DFT results

Compound & Symmetry & System & Theory & ρ$_{ph}$(300 K) along c [micro-ohm cm] & Electron-phonon coupling strength λ & Electronic MFP λ$_{e}$ (T = 300 K) [nm] \\
\hline
tetragonal Ti$_{2}$ZrZn$_{3}$ & P4/mmm & in the unit cell of Ti$_{2}$NbZn$_{3}$ & r2SCAN & 36.43 & 0.475 & 4.877 \\